DFT results

We ran r2SCAN+rVV10 on the SrF2(110)/Ba2NF(10-14) interface, fit 3 and found that its W_sep is 0.816 J m-2, its shortest interatomic distance across the interface is 2.53 Å and its interfacial dipole is 0.0238 eV.

We ran r2SCAN+rVV10 on the Ba2ZrO4(001)/monoclinic Ga2O3(100) interface and found that its W_sep is 0.927 J m-2, its shortest interatomic distance across the interface is 1.95 Å and its interfacial dipole is -2.34 eV.

When the SrO(100)/NaNO3(10-14) interface is calculated with r2SCAN+rVV10, the W_sep is 0.345 J m-2, the shortest interatomic distance across the interface is 2.41 Å and the interfacial dipole is -0.0242 eV.

We ran r2SCAN+rVV10 on the SrO(100)/Cs2O(10-14) interface, fit 3 and found that its W_sep is 0.471 J m-2, its shortest interatomic distance across the interface is 2.53 Å and its interfacial dipole is 1.45 eV.